Calculated properties

compound; symmetry; system; functional; remark; result
TiSiGe; Fdd2, No. 43; uniaxial strain ∥ [100]: +3%, transverse dimensions constant; r2SCAN; doubtful; E_strain 10.27 meV atom⁻¹
AuSnBi; R-3m; -; rVV10; without LO-TO splitting; top zone-centre optical mode 119 cm-1
LaYBi2; P4/mmm, No. 123; -; PBEsol; without LO-TO splitting; top zone-centre optical mode 139 cm-1
CSe2; Pa-3; -; SCAN+rVV10; -; mean atomic volume 29 Å3/atom
Rh3Ni3Ru2Al8; P4/mmm, No. 123; P4/mmm ordering, 50% unlike pairs; LDA; doubtful: it includes the strain energy of another functional's geometry; heat of formation -0.9 eV/atom
BaAl4; I4/mmm, No. 139; biaxial ε∥ = +0.75%, (001) plane; PBEsol+D3; -; mean atomic volume 23 Å3/atom
GaS; Fm-3m; on the lattice of GaSe; LDA; -; "DOS near EF (about ±0.2 eV) 0.477 states/eV per atom; average band velocity magnitude at EF 7.895 10⁵ m/s; C11 28.08 GPa; C12 49.33 GPa; C44 27.02 GPa"
Mn3IrRhSe8; Cm, No. 8; at 4 GPa; HSE12s; not the ground state; largest local magnetic moment (spin contribution) 4.299 Bohr magnetons